DFT results

ScHf₂Ti₆N₁₁ [P1̄, No. 2], Heᵢ defect / r²SCAN / binding energy of one added He atom: -0.92 eV / volume that one added He atom takes up: 2.2 Å³ / change of the cell's net moment with one He atom added: 0.00 μB